Within MACE-MPA-0 (machine-learned potential), the (110) facet of tetragonal Ti₂CrCo intermetallic [P4/mmm, #123] (thickness t = 8.4 Å) is found to have a surface energy of 2.0 J/m2.

Within DFT (PBEsol), the (100) tetragonal FSSm surface [P4/nmm, #129] (thickness t = 9.6 Å) is found to have a surface energy of 0.7 J/m2.